Formula; System; Theory; Remark; Isotropic part of the ⁷⁵As hyperfine interaction [MHz]; ⁷⁵As anisotropic hyperfine constant b (A∥ = a + 2b) [MHz]
As1 Ga1; defect pair of a vacancy on the gallium sublattice and the hydrogen interstitial (V_Ga–H_i), charge -1, spin 1/2, about Cs symmetry, nucleus: As with 4 Ga at 2.45 to 2.49 Å, 4.16 Å from the atom with the most spin, mean of 2 alike; DD-PBE0 on HSE06 geometries; "probably depends on the cell's size; the isotropic part lacks core polarization"; 11.6; 15.8
alpha-quartz SiO2; defect pair of arsenic incorporated on the silicon sublattice and fluorine incorporated on the oxygen sublattice (As_Si–F_O), charge +1, spin 1/2, about C1 symmetry, nucleus: As with 3 O at 1.69 to 1.72 Å, part of the defect and with the most spin; HSE; "this charge is never the stable one; the isotropic part lacks core polarization; in a test radical the isotropic part was over 25% off the all-electron value"; 3408; 136